First-principles data

* LiScZr2 (Pmm2, no. 25), at 6 GPa: vdW-DF-C09 density of states within about 0.2 eV of the Fermi energy 1.144 states/eV per atom